Calculated properties

1. clean (110) surface of AlAs, reaction Zn (adatom) + Al (top layer) → Zn (top layer) + Al (adatom) (incorporation of an adatom), calculated in a cell of 1.36 square nanometers: r²SCAN+rVV10 (remark: charges from the smooth valence density) Bader charge of the Zn atom (as an adatom) -0.05 e, Bader charge of the Zn atom (in the top layer) 0.56 e